{"compound": "BaPtSi(001) slab", "space_group": "P213", "system": "6.6 Å slab", "method": "PBEsol", "specific surface energy [J/m²]": 1.1}